First-principles data

Crystal & Space group & Method & Remark & Result \\
\hline
In$_{2}$YCsBr$_{6}$ & R3 & DFT (LDA) & doubtful: it relaxed to a cell whose proportions differ from the given one's by over 8% & harmonic mean of the directional hole effective masses 1.185 m_e \\
Zr$_{2}$ScSi & I$\bar{4}$m2 & DFT-PBEsol & - & direction-averaged ρλ 14.10 10⁻¹⁶ Ω m²; ρλ figure of merit for basal-plane transport 12.27 10⁻¹⁶ Ω m²; product of resistivity and electron mean free path along the c direction 20.12 10⁻¹⁶ Ω m²; Poisson's ratio (Hill) 0.330 \\
AlTi$_{4}$ & I4/m & PBEsol+SOC & - & density of states within about 0.2 eV of the Fermi energy 1.358 states/eV per atom \\
Zn$_{6}$Pt$_{3}$CuMg$_{2}$ & Imm2 & DFT (LDA) & - & density of states within about 0.4 eV of the Fermi energy 0.322 states/eV per atom \\